MACE-MPA-0 (machine-learned potential) predicts that the (100) surface of Al3ZnBa in I-4m2 (11.2 Å slab) has an E_surf of 0.72 J m⁻².